Simulation summary

Compound & Symmetry & System & Method & M_tot(with vacancy) − M_tot(pristine) [Bohr magnetons] \\
\hline
trigonal In₂Ca₂S₅ & P3̄m1 & neutral missing S atom (VS) & r2SCAN+rVV10 & 0.00 \\
orthorhombic molybdenum(IV) oxide & Pnma & neutral missing Mo atom (VMo) & r2SCAN+U & -6 \\
Mg4Sn4O11 & P1 & neutral O vacancy & r2SCAN meta-GGA & 0.00 \\
pyrochlore Ir₂Cd₂O₇ & - & neutral missing O atom (VO) & DFT (PBEsol) & 0.00 \\